SrAg4In4 [I4/m] | r2SCAN meta-GGA | ΔE_f -0.13 eV per atom
Rb₂YCl₅ [Pnma, #62] | r2SCAN+rVV10 | ΔE_f -2.58 eV per atom
BaGaF₆ [R3̄m, #166] | r2SCAN meta-GGA | ΔE_f -3.00 eV per atom
CrMn₃N [Pmn2₁, #31] | r2SCAN meta-GGA | ΔE_f -0.25 eV per atom
KCoIrS₃ [P2₁/m, #11] | r2SCAN meta-GGA | ΔE_f -0.74 eV per atom
La2Ni2Ge [Immm] | r2SCAN meta-GGA | ΔE_f -0.54 eV per atom
Sc₁₀Sn₃Sb₃ [P6̄2m, #189] | r2SCAN meta-GGA | ΔE_f -0.86 eV per atom
Sc₆Mg₅Ag [Cmmm, #65] | r2SCAN meta-GGA | ΔE_f -0.06 eV per atom
Ti₅Te₈ [C2/m, #12] | r2SCAN+rVV10 | ΔE_f -0.87 eV per atom
HfIrAl [Pnma] | r2SCAN meta-GGA | ΔE_f -1.02 eV per atom
Sc11Cu4In9 [Cmmm] | r2SCAN meta-GGA | ΔE_f -0.49 eV per atom
CaGa₂Br₆ [R3, #146] | r2SCAN+rVV10 | ΔE_f -1.32 eV per atom
Hf₄RhN₂ [Cmcm, #63] | r2SCAN meta-GGA | ΔE_f -1.41 eV per atom
Ca₅Ag₂Sn [I4/mcm, #140] | r2SCAN meta-GGA | ΔE_f -0.44 eV per atom
NiNpMoO6 [P-31c] | r2SCAN+U | ΔE_f -2.19 eV per atom
Ti₁₂NiZn₃ [P4/mmm, #123] | r2SCAN meta-GGA | ΔE_f -0.09 eV per atom
Rh₂InP [Pmmn, #59] | r2SCAN meta-GGA | ΔE_f -0.73 eV per atom
Na₅Eu₄Si₄O₁₆F [I4̄, #82] | r2SCAN meta-GGA | ΔE_f -2.94 eV per atom
Ra₂PmSbO₆ [Fm3̄m, #225] | r2SCAN meta-GGA | ΔE_f -2.82 eV per atom
Lu₄MnS₇ [Cm, #8] | r2SCAN meta-GGA | ΔE_f -2.08 eV per atom
BaPd5Si2 [Immm] | r2SCAN meta-GGA | ΔE_f -0.70 eV per atom
Ba₂Ca(HPO₄)₂(H₂PO₄)₂ [P2₁/c, #14] | r2SCAN meta-GGA | ΔE_f -2.34 eV per atom
Ti₃C [Immm, #71] | r2SCAN meta-GGA | ΔE_f -0.48 eV per atom
Li₂Pt₃S₄ [P2₁/c, #14] | r2SCAN meta-GGA | ΔE_f -0.83 eV per atom
TiFeRuRh [F-43m] | r2SCAN meta-GGA | ΔE_f -0.51 eV per atom
Pd₂PtGe [Fmmm, #69] | r2SCAN meta-GGA | ΔE_f -0.39 eV per atom
La₂IrIn₈ [P4/mmm, #123] | r2SCAN meta-GGA | ΔE_f -0.56 eV per atom
C₈H₈Br₂F₂ [P2₁/c, #14] | r2SCAN+rVV10 | ΔE_f -0.19 eV per atom
Rb₃LaAs₂O₆ [P3̄m1, #164] | r2SCAN meta-GGA | ΔE_f -2.18 eV per atom
Ti₉O₂N₄ [P3̄c1, #165] | r2SCAN meta-GGA | ΔE_f -1.85 eV per atom
Ca₂LaUS₆ [R3, #146] | r2SCAN+rVV10 | ΔE_f -2.10 eV per atom
C₁₂H₁₂CuN₂O₈ [P1̄, #2] | r2SCAN+rVV10 | ΔE_f -0.54 eV per atom